Formula; System; Functional; Remark; BE(C 1s) relative to E_vac of the surface prior to adsorption (single-line experimental calibration) [eV]
bare amorphous Al2O3; C atom (bonded to 3 H, and to Al of the surface) of intact adsorbed GaMe3, coverage 0.90 per nm²; HSE06 ΔSCF on r2SCAN+rVV10 geometries; "its lab check passed, but had no case like this; one small patch, and a learned potential made the glass; partly dissociated, with a bond stretched by over 18%; at best metastable, as a reacted form is lower"; 289.75